Computed values

Task: estimate the N12 result for AlCuGaHf (Pmmm).
Answer: lowest optical phonon at the zone centre (negative if imaginary) 97.77 cm⁻¹

Q: What does PET-OMat-S (machine-learned potential) give for Al5As2Ga2Sb5 (R3m) (+2.4% uniaxial deformation along [0001])?
A: The lowest optical phonon at the zone centre (negative if imaginary) is 28.81 cm⁻¹.

Task: estimate the DFT-PBEsol result for lanthanum yttriate (LaYO3) (P-3m1) (+2% uniaxial deformation along [0001]).
Answer: lowest optical phonon at the zone centre (negative if imaginary) 67.47 cm⁻¹, mean lattice thermal conductivity at 300 K 2.730 W/(m K), lattice thermal conductivity across the c axis at 300 K 2.808 W/(m K), lattice thermal conductivity along the c axis at 300 K 2.575 W/(m K) and mean lattice thermal conductivity at 300 K with a single isotope of each element 2.731 W/(m K)

Q: What does hybrid DFT (HSE06) give for Pd4Al3 (Immm)?
A: The lowest optical phonon at the zone centre (negative if imaginary) is 51.85 cm⁻¹.

Q: What does DFT-PBEsol give for MoNb2Ru3 (P4/mmm)?
A: The lowest optical phonon at the zone centre (negative if imaginary) is 59.75 cm⁻¹.

Task: estimate the rev-vdW-DF2 result for WMoS4 (P-6m2) (-1% uniaxial strain along [11-20]).
Answer: lowest optical phonon at the zone centre (negative if imaginary) 28.73 cm⁻¹

Task: estimate the DFT (r2SCAN) result for BeMgSe3Zn (P3m1) (+1.2% [1-100]/[0001] shear strain).
Answer: lowest optical phonon at the zone centre (negative if imaginary) 47.80 cm⁻¹, mean electronic relative permittivity 5.343 and long-wavelength refractive index (mean over directions) 2.312

Q: What does DFT (LDA) give for ordered Mg0.5Hg0.5S (R-3m)?
A: The lowest optical phonon at the zone centre (negative if imaginary) is 59.51 cm⁻¹.

Q: What does BLYP give for ordered In0.5Al0.5P (P-4m2) (2 GPa)?
A: The lowest optical phonon at the zone centre (negative if imaginary) is 60.89 cm⁻¹.

Q: What does MACE-MPA-0 (machine-learned potential) give for CdPb4S3Se2 (I4mm)?
A: The lowest optical phonon at the zone centre (negative if imaginary) is -30.27 cm⁻¹.

Q: What does rVV10 give for auric bromide (AuBr3) (P-1)?
A: The lowest optical phonon at the zone centre (negative if imaginary) is 42.86 cm⁻¹.

Task: estimate the DFT (LDA) result for AlCoSb (F-43m).
Answer: lowest optical phonon at the zone centre (negative if imaginary) 226.2 cm⁻¹